Computed values

| Compound | System | Functional | Remark | Reaction enthalpy at 298 K [kJ/mol] |
|---|---|---|---|---|
| gas-phase reaction MoO2Br2 + Si(OSiH3)3 → MoO2Br + SiBr(OSiH3)3 | second reactant: a molecular model of an E′ centre, which is a threefold Si with an unpaired electron; surface modeled: silica | r2SCAN-D4//ωB97X-D3(BJ) | not checked against measurements; the pair has a much lower bound form, so the molecule may stay on the site instead | -46.6 |